Calculated properties

ordered InAs0.375P0.125Sb0.5 [No. 156] by PET-OMAD-S (machine-learned potential) => single-crystal elastic constant C44 17.58 GPa, highest Gamma-point phonon wavenumber of the calculated cell 292.5 cm⁻¹, mixing enthalpy with respect to P3m1 In2PSb and P3m1 In2AsSb -0.313 meV/atom
h-tungsten trioxide [No. 191] by PET-MAD-S 1.6 (machine-learned potential) => single-crystal elastic constant C44 61.41 GPa, Poisson's ratio from the Hill-averaged bulk and shear moduli 0.230, polycrystalline longitudinal elastic wave velocity vl 7.032 km/s, polycrystalline transverse sound velocity 4.163 km/s, θD^el 557.9 K [observed: WO3 (phase not stated): Debye temperature 380 K (1 to 55 K, calorimetric, heat capacity)]
TaSiC2 [R3m] by PET-MAD-S 1.6 (machine-learned potential) => single-crystal elastic constant C44 78.88 GPa
ordered Ga1.5Al0.5O3 [No. 146] by SevenNet-0 (machine-learned potential) => single-crystal elastic constant C44 69.44 GPa, Poisson's ratio from the Hill-averaged bulk and shear moduli 0.318, polycrystalline longitudinal elastic wave velocity vl 7.513 km/s, polycrystalline transverse sound velocity 3.881 km/s, θD^el 605.9 K
Ba2HfZrO6 [P4/mmm] by PBE => single-crystal elastic constant C44 89.46 GPa
MoZrLiNaO6 [No. 146] by MACE-MPA-0 (machine-learned potential) => single-crystal elastic constant C44 48.58 GPa, highest Gamma-point phonon wavenumber of the calculated cell 845.3 cm⁻¹, mixing enthalpy with respect to R3 Li2ZrMoO6 and R3 Na2ZrMoO6 11.32 meV/atom, Poisson's ratio from the Hill-averaged bulk and shear moduli 0.274, polycrystalline longitudinal elastic wave velocity vl 6.122 km/s, polycrystalline transverse sound velocity 3.415 km/s
ordered CdS0.5Se0.5 [No. 156] by PET-OMat-S+D3(BJ) (machine-learned potential) => single-crystal elastic constant C44 12.83 GPa, Poisson's ratio from the Hill-averaged bulk and shear moduli 0.375, polycrystalline longitudinal elastic wave velocity vl 3.750 km/s, polycrystalline transverse sound velocity 1.677 km/s, θD^el 187.9 K
ordered In0.8Ga0.2P [No. 160] by GFN1-xTB (tight binding) => single-crystal elastic constant C44 24.88 GPa